When gaseous Ru(CO)3(OH2) (name: aquatricarbonylruthenium) is calculated with ωB97M-V//ωB97X-D3(BJ), the Ru 4d share of the extra electron's orbital in the fragmented anion is 34 %, the C 2p share of the extra electron's orbital in the fragmented anion is 29 %, the O 2p share of the extra electron's orbital in the fragmented anion is 12 %, the C 2s share of the extra electron's orbital in the fragmented anion is 11 %, the share of the extra electron's orbital in the fragmented anion that lies outside the free atoms' occupied shells is 9 % and the root-mean-square radius of the extra electron's orbital in the fragmented anion is 1.9 Å.